DFT results

Task: estimate the r2SCAN result for hexagonal Hf2CrAl3 intermetallic [P63/mmc].
Answer: field gradient Vzz (Hf) 2.87 ×10²¹ V/m², field gradient's asymmetry (Hf) 0.00, quadrupole coupling size (Hf) 234 MHz, highest NQR line (Hf) 50.1 MHz, field gradient Vzz (Cr) 2.72 ×10²¹ V/m² and field gradient's asymmetry (Cr) 0.00

Q: What does r2SCAN give for monoclinic Eu2YbTaO6 (europium ytterbium tantalum oxide) [C2/m]?
A: The field gradient Vzz (Eu) is -13.7 ×10²¹ V/m², the field gradient's asymmetry (Eu) is 0.62, the quadrupole coupling size (Eu) is 299 MHz, the highest NQR line (Eu) is 84.1 MHz, the field gradient Vzz (Ta) is -4.86 ×10²¹ V/m² and the field gradient's asymmetry (Ta) is 0.53.